r2SCAN+rVV10 predicts that a substrate-free HfO2 film with a thickness of 5 cation layers, cut parallel to the (111) plane of the polar Pca21 crystal (polar axis c, at -1.5% biaxial strain, with 1 × (OH⁻ added on the positive face and H⁺ added on the negative face) per 44 Å² cell) (remark: not checked against measurements) has a polar displacement at the film center normalized to the bulk value (along the bulk polar direction) of 101 %, a magnitude of the in-plane relative cation–anion displacement in the middle of the slab of 0.236 Å and a mid-film polar displacement δz (cations relative to anions, z toward the positive face) of 0.187 Å.